crystal & system & method & remark & result \\
\hline
amorphous phase of InGaZnO$_{4}$ (270 K/ps quench) & Ga atom (bonded to 4 O; 2.85 Å from the defect) at an O vacancy holding two H (charge +2; as one H on metal and a hydroxyl; the missing O was bonded to 2 Ga and 1 Zn; nearest metals Ga at 1.8 Å, Zn at 1.9 Å, Ga at 2.4 Å, In at 2.8 Å and Zn at 3.6 Å) & DFT-r2SCAN & such values missed their lab check; a learned potential made the glass; includes a lasting rearrangement of the glass & C_Q(⁷¹Ga) 14.7 MHz; quadrupolar asymmetry parameter η$_{Q}$ 0.77 \\
reactant complex of the gas-phase abstraction Ru(cymene)(chd) + H → Ru(cyclo[C(CH(CH3)2)CHCHC(CH2)CHCH])(chd) + H2 & doublet; chd: 1,3-cyclohexadiene, cymene: p-cymene & r2SCAN-D4//ωB97X-D3(BJ) & not checked against measurements & ΔH_298 with respect to the isolated reactants -2.1 kJ mol⁻¹ \\
In-Ga-Zn oxide (amorphous, 5:1:3 metal atomic ratio) & O atom (bonded to 1 In, 1 Ga and 1 Zn; 2.45 Å from the defect) at interstitial H (charge -1; as H on metal; nearest metals In at 2.0 Å, In at 2.1 Å, In at 2.3 Å, Zn at 2.8 Å and Ga at 3.4 Å) & HSE06 on r2SCAN geometries & such values missed their lab check; a learned potential made the glass; usually not the lowest form at this charge & oxygen-17 quadrupolar coupling C_Q 5.80 MHz \\
polar o-Hf$_{0.5}$Zr$_{0.5}$O$_{2}$ (Pca2_1) with a cation sublattice that is 12.5% W and 6.25% vacant, the vacancies compensating the W & stress-free, Zr$_{14}$Hf$_{12}$W$_{4}$O$_{64}$ SQS supercell, one configuration & DFT-r2SCAN & not checked against measurements; the polar phase is strongly distorted & lattice constant a 5.444 angstrom; cell parameter b 4.995 angstrom; c-axis length 5.113 angstrom \\
bare W(110) & tetrakis(dimethylamido)zirconium adsorbed on a full inhibitor layer of bis(dimethylamino)dimethylsilane (bound by SiMe2(NMe2)2 → SiC4H12N* + C2H6N*; 1.3 per nm²), 1.48 nm² cell & optB88-vdW//r2SCAN+rVV10 & not checked against measurements & E$_{ads}$ of the molecule (negative = bound) -0.97 eV \\
single copper adatom on copper (100) with gold on a quarter of the top-layer lattice sites & - & RPBE & the same calculation in r2SCAN+rVV10 missed its lab check on metal adatoms; the added element's arrangement is assumed & adatom adsorption energy E$_{ads}$ (gas-phase atom as zero, negative if bound) -2.385 eV \\
imidazole adsorbed on Si0.5Ge0.5(100)-(2×1), with one H on each dimer atom & intact molecule, surface coverage 0.82 nm^-2 & ωB97M-V//r2SCAN+rVV10 & not checked against measurements; one random arrangement of the alloy & binding energy to the surface (negative if bound) -0.38 eV \\
w-Al$_{0.83}$Sc$_{0.17}$N:Gd with Gd at 2.08% of cation sites & fully relaxed, one Al$_{39}$Sc$_{8}$GdN$_{48}$ SQS, uniform switching through the layered hexagonal (P6_3/mmc) structure & DFT-r2SCAN & - & switched charge density along c divided by two (P$_{s}$) 122.8 μC cm⁻² \\
the gas-phase dissociative electron attachment e⁻ + n-C4H10 → C2H5⁻ + C2H5 & parent molecule: butane & ωB97M-V//ωB97X-D3(BJ) & not checked against measurements & thermodynamic threshold energy at 0 K 3.93 eV \\
reaction Mo(CH2CHCH2)(Cp)* → Mo(CH2CHCH2)* + (Cp)* on Mo(111) & - & harmonic transition-state theory on rev-vdW-DF2 & this method missed its lab check on barriers; DFT didn't follow the whole path & decadic logarithm of the forward rate coefficient in s⁻¹ at 200 °C 2.7; decadic logarithm of the forward rate coefficient in s⁻¹ at 300 °C 4.4; decadic logarithm of the forward rate coefficient in s⁻¹ at 400 °C 5.7; log10 of the reverse rate constant in s⁻¹ at 300 °C, per site at unit coverages 1.5 \\
gas-phase dissociation HfF2(NMe2) → HfF(NMe2) + F & - & ωB97M-V//ωB97X-D3(BJ) & not checked against measurements & D_0 6.68 eV \\
gas-phase reaction WH6 + NH3 → WH5(NH2) + H2 & - & r2SCAN-D4//PBE0-D3(BJ) & not checked against measurements & ΔH_298K for the reaction -113.3 kJ mol⁻¹ \\
AlN(10$\bar{1}$0) with each surface Al terminated by one F and each surface N by one H & etch step *AlF + *NH + HF(g) + H2O(g) → *AlF-F + *NH-H + H2O(g) (HF splitting its H-F bond over AlF and NH, with H2O as the proton's relay), 0.93 nm² surface cell & rev-vdW-DF2//r2SCAN+rVV10 & not checked against measurements & simultaneous adsorption energy of both reactant molecules (below zero when bound) -1.11 eV; reaction energy from separated reactants to separated products 0.99 eV; ΔE$_{rxn}$ from isolated reactants to adsorbed products (before desorption) 0.36 eV; desorption energy E$_{des}$ of the volatile product 0.63 eV \\
additional Ca atom in carbon-doped oxide (SiCOH) with one methyl per Si atom & charge state q = 0, lowest-energy site per supercell, averaged over supercells & DFT-r2SCAN & this method missed its lab check; the glass is a bond-switching model & separation of the calcium atom from its closest neighbor 2.11 angstrom \\
zinc-blende aluminium antimonide & H$_\text{i}$ center, [defect] = 1×10²⁰ cm⁻³, q = -1, ignoring scattering from mobile carriers & r2SCAN + T-matrix and Boltzmann transport & this method missed its lab check on dopants that give free carriers; the defect's scattering is probably a little low & phonon thermal conductivity at 300 K including only the defect's force-constant perturbation and not its mass 27.4 W m⁻¹ K⁻¹ \\
gaseous Al(vinyl)3 & name: trivinylaluminium & binary-encounter-Bethe (BEB) theory on Hartree-Fock orbitals with an ωB97M-V threshold & not checked against measurements & total electron ionization cross section at 70 eV 17.5 Å²; total electron ionization cross section at 100 eV 16.8 Å²; total electron ionization cross section at 200 eV 13.0 Å²; total electron ionization cross section at 500 eV 7.49 Å²; total electron ionization cross section at 1000 eV 4.51 Å² \\